DFT results

At the DFT-HSE06 level, hafnium indium carbide (112̄0) in R3m, rhombohedral (6.6 Å thick layer) shows a workfunction of 3.49 eV.